Calculated properties

Q: What does rev-vdW-DF2 give for a neutral missing In atom (next to 1 Ga and 3 S) in InGaSSe (P3m1) (32-site supercell) (remark: doubtful)?
A: The total magnetization of the cell is 0.223 μ_B and the highest spin magnetic moment among all atomic sites is 0.047 μ_B.

Q: What does r²SCAN+D3(BJ) give for a neutral S-on-W antisite (next to 6 S) in W2S3Se (P3m1) (24-atom cell) (remark: doubtful: the moment doesn't fit the electron count, so bands are partly filled on this k-mesh)?
A: The total magnetization of the cell is 1.126 μ_B and the highest spin magnetic moment among all atomic sites is 0.181 μ_B.

Q: What does PBE give for a neutral missing Si atom in β-Y<sub>2</sub>Si<sub>2</sub>O<sub>7</sub> (C2/m) (33-site supercell)?
A: The total magnetization of the cell is 4 μ_B and the highest spin magnetic moment among all atomic sites is 0.906 μ_B.

Task: estimate the HSE06 result for Bi substituting for Hf (site 2 of 2) in SnHf2SiO8 (Pmmm) (1 in 6) (remark: doubtful).
Answer: total magnetization of the cell 0.000 μ_B and highest spin magnetic moment among all atomic sites 0.000 μ_B

Task: estimate the PBEsol result for a Ga substitutional on C in CsCNS (Pnma) (1 in every 8 substituted).
Answer: total magnetization of the cell 1 μ_B and highest spin magnetic moment among all atomic sites 0.542 μ_B

Q: What does PBEsol give for a P substitutional on O in cassiterite (SnO<sub>2</sub>) (1 in every 16 substituted)?
A: The total magnetization of the cell is 0.926 μ_B and the highest spin magnetic moment among all atomic sites is 0.381 μ_B.

Task: estimate the vdW-DF-cx result for Bi substituting for Te in a sheet of Sc2Se2Te (1 in 7) (remark: doubtful: the moment doesn't fit the electron count, so bands are partly filled on this k-mesh).
Answer: total magnetization of the cell 0.529 μ_B and highest spin magnetic moment among all atomic sites 0.114 μ_B

Task: estimate the r²SCAN result for a neutral missing In atom (site 2 of 2) in YSc<sub>5</sub>In<sub>2</sub>N<sub>8</sub> (R3m) (48-site supercell) (remark: doubtful: the moment doesn't fit the electron count, so bands are partly filled on this k-mesh).
Answer: total magnetization of the cell 1.625 μ_B and highest spin magnetic moment among all atomic sites 0.235 μ_B

Q: What does PBEsol give for K substituting for Sr in cotunnite-type SrH2 (Pnma) (1 in 8) (remark: doubtful)?
A: The total magnetization of the cell is 0.256 μ_B and the highest spin magnetic moment among all atomic sites is 0.012 μ_B.

Task: estimate the revPBE result for a Cu substitutional on Mg in alpha-MgSO<sub>4</sub> (25% Cu substitution).
Answer: total magnetization of the cell 1 μ_B and highest spin magnetic moment among all atomic sites 0.651 μ_B

Task: estimate the PBEsol result for the Ga_Si defect in Pd2CeSi2 (I4/mmm) (under -1.6% of biaxial strain in the (001) plane, 1 in 10) (remark: doubtful).
Answer: total magnetization of the cell 1.166 μ_B

Task: estimate the PBEsol result for a neutral missing As atom in InAs (32-site supercell) (remark: doubtful).
Answer: total magnetization of the cell 0.272 μ_B and highest spin magnetic moment among all atomic sites 0.011 μ_B